Y₄Ga₃ [No. 148] / DFT (r2SCAN) / Y 4d orbital occupancy per atom 2.0 / occupied Y 4d band center relative to the Fermi level -1.75 eV / Ga 4s orbital occupancy per atom 1.2 / occupied Ga 4s band center relative to the Fermi level -6.17 eV / Ga 4p orbital occupancy per atom 2.3 / occupied Ga 4p band center relative to the Fermi level -1.67 eV